{"formula": "V_N–F complex near the pseudomorphic Al0.25Ga0.75N/GaN(0001) interface", "case": "1.6 Å into the Al0.25Ga0.75N from interface 2, the N face, (000-1), of GaN against Al0.25Ga0.75N", "xc": "r²SCAN", "remark": "one site in one model; the same calculation in HSE06 missed its lab check", "transition level above valence band of GaN (+2/0) [eV]": 1.96}
{"formula": "MoCl4(a) → MoCl3(a) + Cl(a) on the Mo(321) surface with a preadsorbed chlorine density of 7.2 atoms/nm²", "case": "1.11 nm² surface supercell", "xc": "RPBE//rev-vdW-DF2", "remark": "the saddle has no imaginary mode on a rigid slab; the layer rearranges into a higher form than its reference, and a lower one may exist; the saddle is mainly another motion than the bond's breaking; the top lies below the separated reactants or products", "energy of the transition state relative to the gas-phase reactant [eV]": 0.20, "energy of the transition state less that on the clean surface, both relative to the gas [eV]": 3.92}
{"formula": "monoclinic HfO2", "sg": "P21/c", "case": "Sc_Hf–Sc_Hf pair, most stable configuration of each charge state", "xc": "HSE06", "remark": "the pair may not be bound; its two charges lie on unlike sites or axes; not checked against measurements", "transition level above the valence band top at a hydrostatic volume change of -1.5% (0/-2) [eV]": 1.285, "transition level above the valence band top at a hydrostatic volume change of +1.5% (0/-2) [eV]": 1.247, "transition level above the valence band top at -2% biaxial strain in the (001) plane (0/-2) [eV]": 1.350, "transition level above the valence band top at +2% biaxial strain in the (001) plane (0/-2) [eV]": 1.231, "transition level above the valence band top at -1% strain under uniaxial stress along [100] (0/-2) [eV]": 1.292, "transition level above the valence band top at +1% strain under uniaxial stress along [100] (0/-2) [eV]": 1.233}
{"formula": "reaction Cu(acac)2* + H* → Cu(acac)* + Hacac* on Al-terminated θ-CuAl2(001)", "case": "Hacac: acetylacetone (enol), acac: acetylacetonate", "xc": "harmonic transition-state theory on r2SCAN+rVV10//rev-vdW-DF2", "remark": "the same calculation in rev-vdW-DF2 missed its lab check on barriers; the surface itself rearranges", "log10 of the forward rate constant in s⁻¹ (200 °C, per site at unit coverages)": -9.4, "log10 of the forward rate constant in s⁻¹ (300 °C, per site at unit coverages)": -5.3, "log10 of the forward rate constant in s⁻¹ (400 °C, per site at unit coverages)": -2.4}
{"formula": "aqueous F⁻-induced Si–Si bond cleavage in Si(OH)3–Si(OH)3, a cluster model for silicon", "case": "plus 3 explicit H2O, etchant conc. 1 M, proceeding associatively", "xc": "ωB97M-V/SMD//B3LYP-D4", "remark": "this method missed its lab check", "gas-phase electronic part of the Gibbs energy barrier at 25 °C [kJ/mol]": -129.4, "continuum solvation part of the Gibbs energy barrier at 25 °C [kJ/mol]": 102.8, "zero-point part of the Gibbs energy barrier at 25 °C [kJ/mol]": 21.6, "thermal enthalpy part of the Gibbs energy barrier at 25 °C [kJ/mol]": -8.6, "entropic (-TΔS) part of the Gibbs energy barrier at 25 °C [kJ/mol]": 75.5}
{"formula": "wurtzite AlN", "case": "Ge_Al–Li_Al pair, charge -1, atom: Ge with 4 N at 1.82 to 1.90 Å, part of the defect", "xc": "PBEsol ΔSCF on r2SCAN geometries", "remark": "such values missed their lab check", "core-level Ge 2p binding-energy shift (relative to Ge on Al's site at charge +1) [eV]": -1.14}
{"formula": "splitting of the SiH2-Si bond by NH2O⁻ at a (100)-type edge atom of a water-solvated ten-atom silicon cage with dangling bonds saturated by hydrogen", "case": "plus 3 explicit H2O, etchant conc. 1 M, proceeding associatively", "xc": "LC-ωPBE-D3(BJ)/SMD//B3LYP-D4", "remark": "this method missed its lab check", "Gibbs energy barrier at 25 °C (largest rise from the reactants or any minimum reached first) [kJ/mol]": 70.2, "log10 of the Eyring rate per bond in s⁻¹ (25 °C, 1 mol/L of etchant)": 0.5}
{"formula": "SiH2Cl2 adsorbed on Si-terminated IrSi(011) (axes b < a < c) precovered with 10.2 F per nm²", "case": "1.57 nm² surface supercell", "xc": "rev-vdW-DF2", "remark": "this method missed its lab check on clean surfaces; the surface itself rearranges; the layer rearranges into a lower form than its reference; an adsorbed state may be short-lived; it may split as it lands; the layer has a lower arrangement that the search missed; the search may have missed a lower arrangement of the layer; may include a further rebuilding of the surface; it binds differently on the clean surface", "change in adsorption energy from the clean surface (positive if weaker) [eV]": 0.35}
{"formula": "glassy HfSiO4", "case": "reaction Si-O + H2S → Si-SH + H-O of one molecule with one Si-O bond, reacting bond 1.61 Å long, chosen for low transition-state and product energies, attacked atom Si bonded to 4 O, leaving atom O bonded to 1 Si and 1 Hf, angle 137° to the bond", "xc": "PBE0-D3(BJ) on r2SCAN+rVV10 geometries", "remark": "a learned potential made the glass; the highest of 2 saddles; the attacked bond doesn't fully break; a higher saddle may lie on the way", "calculated gap of the cell at Γ (at the transition state) [eV]": 5.59}
{"formula": "reaction CH3C(O)O* + O* → CH2C(O)O* + OH* on the Ir(100) surface", "xc": "RPBE//rev-vdW-DF2", "remark": "not checked against measurements", "reaction energy (each species adsorbed separately) [eV]": 0.35}
{"formula": "Si3H8* → SiH3SiHSiH3* + H* step on Si-terminated NiSi2(111) at a PF3 precoverage of 1.7 nm⁻²", "case": "1.15 nm² surface supercell", "xc": "optB88-vdW//rev-vdW-DF2", "remark": "the same calculation in rev-vdW-DF2 missed its lab check on clean surfaces' barriers", "activation barrier from the adsorbed reactant [eV]": 0.68, "energy of the transition state relative to the gas-phase reactant [eV]": -0.09}
{"formula": "H-passivated Si(100)-2×1 surface made up of H–Si–Si–H dimers", "case": "band of the symmetric C-H stretch of CH3 bonded to O (2 modes per cell) at the reacting site after the step Si-H* + SiPh(OMe)3 → Si-SiPh(OMe)2* + MeOH, 1.2 nm² supercell", "xc": "rev-vdW-DF2", "remark": "the product may have lower forms", "mean length of the stretching bonds [Å]": 1.106}
{"formula": "trigonal tantalum carbide Ta2C", "sg": "P-3m1", "case": "point defect Sb_Ta, chemical potentials bounded by the elemental phases or spontaneous vacancy formation, competing compounds not considered", "xc": "RPBE on r2SCAN geometries", "remark": "not checked against measurements", "solution energy (Ta-rich, Sb from bulk Sb) [eV]": 4.01, "solution energy (C-rich, Sb from bulk Sb) [eV]": 3.01}
{"formula": "anatase TiO2 with 1 Al for Ti and 1 V for Ti in 16 formula units", "case": "lowest arrangement found, stress-free, space group Pm", "xc": "LDA", "remark": "not checked against measurements", "calculated band gap [eV]": 1.94}
{"formula": "bixbyite In2O3", "sg": "Ia-3", "case": "Tc on In's site, on the In site with 6 O neighbours at a mean 2.18 Å, net spin 2 μB at charge +2 and 3 μB at charge +1, in a metastable form at charge +2", "xc": "r²SCAN", "mass-weighted displacement ΔQ between the charge states (+2/+1) [amu^½ Å]": 1.53, "largest displacement of an atom between the charge states (+2/+1) [Å]": 0.13}
{"formula": "NiGe", "sg": "Pnma", "case": "MnP-type structure, axes b < a < c, in tension along [100], other stresses relaxed", "xc": "PBEsol", "remark": "the same calculation in r2SCAN missed its lab check", "ideal tensile strength (first peak of the true stress) [GPa]": 13.0}
{"formula": "amorphous oxide with a metal composition of In:Ga:Zn = 4:1:1", "case": "In atom (bonded to 6 O at 2.12 to 2.34 Å), pristine structure from quench run 6", "xc": "LAK on r2SCAN geometries", "remark": "such values missed their lab check, which had only other elements; a learned potential made the glass", "quadrupole coupling C_Q of ¹¹⁵In [MHz]": -188}
{"formula": "gaseous MoF5(OH)", "case": "name: pentafluoro(hydroxo)molybdenum", "xc": "G0W0@ωB97X-D3(BJ)//ωB97X-D3(BJ)", "remark": "not checked against measurements", "binding energy of occupied level 1 (counted from the highest, with levels of like energy grouped) [eV]": 14.0, "binding energy of occupied level 2 (counted from the highest, with levels of like energy grouped) [eV]": 14.9, "binding energy of occupied level 3 (counted from the highest, with levels of like energy grouped) [eV]": 15.5, "binding energy of occupied level 4 (counted from the highest, with levels of like energy grouped) [eV]": 16.0, "binding energy of occupied level 5 (counted from the highest, with levels of like energy grouped) [eV]": 16.6, "binding energy of occupied level 6 (counted from the highest, with levels of like energy grouped) [eV]": 17.7}
{"formula": "BH adsorbate on Rh(100)", "xc": "rev-vdW-DF2", "remark": "some starts fell apart, so it may be short-lived", "shortest bond from adsorbate B to surface Rh [Å]": 2.04, "shortest bond from adsorbate H to surface Rh [Å]": 1.73, "B-H bond length within the adsorbate [Å]": 1.41}
{"formula": "wurtzite GaN", "sg": "P63mc", "case": "Mg on Ga's site next to Si on Ga's site, charge 0, C1 symmetry, local vibrational mode: the 7th highest of 9, in a phonon gap", "xc": "r²SCAN", "remark": "its lab check passed, but had no case like this", "isotope shift of the harmonic wavenumber (³⁰Si in place of ²⁸Si at the defect's Si) [cm-1]": -4.4, "isotope shift of the harmonic wavenumber (²⁶Mg in place of ²⁴Mg at a nearby Mg) [cm-1]": -3.1}
{"formula": "tetragonal rutile SnO2", "case": "In_Sn–In_Sn pair, charge +1, spin 3/2, about C1 symmetry, nucleus: O with 2 Sn at 2.16 to 2.17 Å and 1 In at 2.29 Å, 2.93 Å from the atom with the most spin", "xc": "r2SCAN on HSE06 geometries", "remark": "a lower, rearranged state exists; a state with opposed spins is lower; the ground state is unsure; in a test radical the isotropic part was over 25% off the all-electron value", "isotropic ¹⁷O hyperfine coupling a [MHz]": -27.1, "axial ¹⁷O hyperfine coupling b (A∥ = a + 2b) [MHz]": -34.6}
{"formula": "amorphous oxide with a metal composition of In:Ga:Zn = 2:1:1", "case": "In atom (bonded to 5 O; to 6 O without the defect; 2.35 Å from the defect) at an O vacancy (charge 0; the missing O was bonded to 2 In, 1 Ga and 1 Zn; nearest metals Ga at 2.2 Å, Zn at 2.2 Å, In at 2.3 Å, In at 2.6 Å and In at 3.0 Å)", "xc": "r²SCAN", "remark": "not checked against measurements; a learned potential made the glass; includes a lasting rearrangement of the glass; with the core hole its sign may differ", "initial-state In 1s binding-energy shift (relative to its element's mean in the defect-free film) [eV]": 0.15, "initial-state In 1s binding-energy shift (relative to the same atom without the defect) [eV]": 0.42}
{"formula": "aqueous HF/H3O⁺ cleavage of the Ge–Ge bond in Ge(GeH3)3–GeH3, a cluster model for germanium", "case": "3 additional explicit solvent waters, etchant standard state 1 mol/L, etchant pieces together from the start, dissociative", "xc": "B3LYP-D4/C-PCM", "remark": "this method missed its lab check; ωB97M-V's barriers for Ge and SiGe are far above those from measured etch rates", "Gibbs energy rise at 25 °C (between the two points that set ωB97M-V's barrier) [kJ/mol]": 174.6}
{"formula": "cubic diamond (C)", "case": "Ge_C–O_C pair, charge +1, spin 1/2, about Cs symmetry, nucleus: O with 2 C at 1.47 Å and 1 Ge at 1.77 Å, part of the defect, 2.09 Å from the atom with the most spin", "xc": "PBEsol on HSE06 geometries", "isotropic ¹⁷O hyperfine coupling a [MHz]": -241, "axial ¹⁷O hyperfine coupling b (A∥ = a + 2b) [MHz]": -10.7, "quadrupole coupling eQVzz/h of ¹⁷O [MHz]": 9.53, "net spin on the atom (in its Voronoi cell) [electrons]": 0.090}
{"formula": "orthorhombic yttrium cobalt silicide YCoSi2", "sg": "Cmcm", "xc": "r²SCAN", "remark": "not checked against measurements", "ballistic conductance per area (across the (111) plane) [×10¹⁵ S/m²]": 0.688, "ballistic conductance per area (mean over all planes) [×10¹⁵ S/m²]": 0.589}
{"formula": "hexagonal Co", "sg": "P63/mmc", "case": "free-standing (0001) slab, 0.79 nm thick,, 4 atomic layers thick, top surface covered by an ordered fluorine overlayer at 9.6 atoms nm⁻²", "xc": "RPBE on rescaled PBEsol geometries", "remark": "not checked against measurements", "adsorption energy per F atom (against ½ F2, negative if bound, without zero-point energy) [eV]": -2.79}
{"formula": "(Zn, W) co-doped monoclinic Hf0.5Zr0.5O2 (P21/c) with 3.12% Zn and 3.12% W on the cation sites", "case": "relaxed lattice parameters and positions (zero stress), one Hf15Zr15ZnWO64 SQS, no configurational averaging", "xc": "r2SCAN+rVV10", "effective coordination number of W": 6.3, "mean bond length of W [Å]": 1.971, "effective coordination number of O": 3.4, "mean bond length of O [Å]": 2.124}
{"formula": "cubic BN (F-43m) with Se on 1.56% of the N sites (1.3×10²¹ cm⁻³)", "case": "periodic array of neutral dopants, at the undoped r2SCAN lattice, no spin-orbit coupling", "xc": "r²SCAN", "remark": "the same calculation in HSE06 missed its lab check", "optical effective mass (undoped host with as many electrons in rigid bands) [m_e]": 0.417, "unscreened plasma energy (undoped host with as many electrons in rigid bands) [eV]": 2.10}
{"formula": "cubic Cu", "sg": "Fm-3m", "case": "randomly distributed S_Cu substitutional defects, concentration of 2.9 per 100 host sites", "xc": "r2SCAN on PBEsol geometries", "rough share of the projected density of states at the Fermi level (on Cu) [%]": 98, "rough share of the projected density of states at the Fermi level (on S) [%]": 2}
{"formula": "overall reaction HfF4(g) + 8 SiH2I2(g) = HfSi2(s) + 4 SiI4(g) + 2 SiF2(g) + 8 H2(g)", "xc": "rev-vdW-DF2", "remark": "this method missed its lab check, putting depositions too far uphill", "electronic reaction energy [eV]": 2.10, "reaction free energy with each gas at 1 bar (200 °C) [eV]": -0.24, "reaction free energy with each gas at 1 bar (300 °C) [eV]": -0.67, "reaction free energy with each gas at 1 bar (400 °C) [eV]": -1.10}
{"formula": "CH2CHNCCH2 on the Co/Si-terminated (110) surface of CoSi2", "xc": "optB88-vdW//rev-vdW-DF2", "remark": "the same calculation in rev-vdW-DF2 missed its lab check; the surface itself rearranges", "adsorption energy (negative if bound) [eV]": -2.98, "formation energy (against CH4(g), NH3(g) and H2(g)) [eV]": 3.96}
{"formula": "monoclinic ZrO2", "sg": "P21/c", "case": "Ge on Zr's site next to Ti on Zr's site, charge +1, spin 1/2, about C1 symmetry, nucleus: O with 1 Ge at 1.88 Å, 2 Zr at 2.26 to 2.77 Å and 1 Ti at 2.44 Å, 2.3 Å from the atom with the most spin", "xc": "HSE06", "remark": "a lower, rearranged state exists", "isotropic ¹⁷O hyperfine coupling a [MHz]": -50.9, "axial ¹⁷O hyperfine coupling b (A∥ = a + 2b) [MHz]": -39.5, "quadrupole coupling eQVzz/h of ¹⁷O [MHz]": 5.53, "field-gradient asymmetry η": 0.46, "net spin on the atom (in its Voronoi cell) [electrons]": 0.242, "net s spin on the atom (in its PAW sphere) [electrons]": 0.008}